Computed values

We ran PET-OMAD-S (machine-learned potential) on V2GeSn (space group Pmm2) and found that its wavenumber of the lowest-lying optical phonon at the Brillouin zone centre (negative if imaginary) is -128.0 cm^-1.

When InAlMo2O8 (space group P-3m1) is calculated with TM, the ΔE_f is -2.04 eV per atom.